* MoPtPdNi (P4mm): hybrid DFT (HSE06) electronic DOS in a window of about ±0.4 eV centered on the Fermi energy 0.519 states/eV per atom
* TaW3S2Se6 (Pm), neutral Se-on-W antisite defect (Se_W) (site 2 of 3), supercell of 24 atoms: rev-vdW-DF2 electronic DOS in a window of about ±0.4 eV centered on the Fermi energy 0.217 states/eV per atom
* Mg2Cu3Zn (P63/mmc), Al on the Zn site (Al_Zn), on 1 of 6 sublattice sites: DFT (PBEsol) electronic DOS in a window of about ±0.4 eV centered on the Fermi energy 0.332 states/eV per atom
* ScCu9Al2 (C2/m), neutral Cu-on-Al antisite defect (Cu_Al), supercell of 36 atoms: DFT (r2SCAN) electronic DOS in a window of about ±0.4 eV centered on the Fermi energy 0.446 states/eV per atom
* antiperovskite Sc3InN, Sr on the In site (Sr_In), on 1 of 8 sublattice sites: hybrid DFT (HSE06) electronic DOS in a window of about ±0.4 eV centered on the Fermi energy 0.495 states/eV per atom
* Fe2ZnAl (P4/mmm), neutral Zn vacancy, 32-atom cell: DFT (PBEsol) electronic DOS in a window of about ±0.4 eV centered on the Fermi energy 0.724 states/eV per atom, degree of spin polarisation around EF -52.40 %, maximum local spin moment 2.165 μ_B
* Ba4MgIn (P4/mmm): optB88-vdW electronic DOS in a window of about ±0.4 eV centered on the Fermi energy 1.076 states/eV per atom
* Zr5Si4 (P63/mcm): DFT (PBEsol) electronic DOS in a window of about ±0.4 eV centered on the Fermi energy 0.518 states/eV per atom
* Fe6CoPt2Ni (P4mm), Cu on the Fe site (Cu_Fe) (next to 4 Fe and 8 Pt), with 16.7% copper: hybrid DFT (HSE06) electronic DOS in a window of about ±0.4 eV centered on the Fermi energy 0.317 states/eV per atom, degree of spin polarisation around EF -32.38 %, cell spin magnetic moment 18.69 μ_B, maximum local spin moment 3.562 μ_B
* Ba2Sr2Pd (P4/mmm), neutral N interstitial defect (N_i), supercell of 30 atoms: DFT (PBEsol) electronic DOS in a window of about ±0.4 eV centered on the Fermi energy 0.789 states/eV per atom
* ordered Hf0.5Zr0.5In0.5Al0.5 (P4mm), Fe on the Al site (Fe_Al), on 1 of 8 sublattice sites: hybrid DFT (HSE06) electronic DOS in a window of about ±0.4 eV centered on the Fermi energy 0.548 states/eV per atom, degree of spin polarisation around EF 4.73 %, maximum local spin moment 3.128 μ_B
* SrCa2YPd (P4/mmm): r2SCAN+SOC electronic DOS in a window of about ±0.4 eV centered on the Fermi energy 0.854 states/eV per atom
* Zr2CuS4 (I41/amd), neutral S vacancy, 28-atom cell: DFT (LDA) electronic DOS in a window of about ±0.4 eV centered on the Fermi energy 0.444 states/eV per atom
* Ti2ZnAl (P4/mmm), neutral Ti-on-Al antisite, 32-atom cell: OFR2 electronic DOS in a window of about ±0.4 eV centered on the Fermi energy 0.994 states/eV per atom
* AlB2-type ScB2, Lu on the Sc site (Lu_Sc), on 1 of 18 sublattice sites: DFT (PBEsol) electronic DOS in a window of about ±0.4 eV centered on the Fermi energy 0.297 states/eV per atom
* TiMoMn4 (F-43m), neutral Ti-on-Mo antisite, 24-atom cell: SOGGA electronic DOS in a window of about ±0.4 eV centered on the Fermi energy 1.429 states/eV per atom
* LaRhAsO (P4/nmm), neutral Rh vacancy defect (Vac_Rh), supercell of 32 atoms: DFT (r2SCAN) electronic DOS in a window of about ±0.4 eV centered on the Fermi energy 0.379 states/eV per atom
* HfTi3N (Amm2): optB86b-vdW electronic DOS in a window of about ±0.4 eV centered on the Fermi energy 0.940 states/eV per atom
* Ca3LaPd4 (P4/mmm), Ba on the La site (Ba_La), on 1 of 4 sublattice sites: HSE03 (remark: doubtful) electronic DOS in a window of about ±0.4 eV centered on the Fermi energy 0.307 states/eV per atom
* TiPdNiGa (F-43m): mBEEF electronic DOS in a window of about ±0.4 eV centered on the Fermi energy 0.698 states/eV per atom
* Mg5ZnGa6 (Immm), In substituting for Mg (site 1 of 3), 1 in 15: DFT (r2SCAN) electronic DOS in a window of about ±0.4 eV centered on the Fermi energy 0.323 states/eV per atom
* ordered Hf0.875Zr0.125N (P-1): hybrid DFT (HSE06) electronic DOS in a window of about ±0.4 eV centered on the Fermi energy 0.272 states/eV per atom
* La2Pd4ZnAl3 (C222), Ge substituting for Al (4-fold site), 1 in 9: hybrid DFT (HSE06) (remark: doubtful: it relaxed to a cell whose proportions differ from the given one's by over 8%) electronic DOS in a window of about ±0.4 eV centered on the Fermi energy 0.446 states/eV per atom
* Co5Ga3Sn2 (P21/m): DFT (r2SCAN) (remark: doubtful: a missing or small moment may come from starting with too little spin, or none) electronic DOS in a window of about ±0.4 eV centered on the Fermi energy 0.984 states/eV per atom